Computed values

* CdNi2O4 (I41/a), point defect Ga_Cd, 1 in every 4 substituted: GGA-PBEsol cell parameter a 5.853 Å, cell parameter along the c axis 8.561 Å, ⟨d_NN⟩ (dopant site, 4-fold coordination) 1.890 Å, relative change in mean atomic volume -2.714 %
* delafossite CoO2Pd (R-3m): GGA-PBE (remark: doubtful: it includes the strain energy of another functional's geometry) ΔE_f -0.8 eV per atom
* Ca3LaSi8 (P-4m2), point defect Al_Si (site 1 of 4), x_Al = 6.25%: GGA-PBE cell parameter a 4.326 Å, cell parameter along the c axis 13.63 Å, ⟨d_NN⟩ (dopant site, 3-fold coordination) 2.434 Å, relative change in mean atomic volume 0.274 %
* (010) AlGa2InP4 surface (Cm), film thickness 5.9 Å: HSE06@PBE calculated E_g^dir 1.845 eV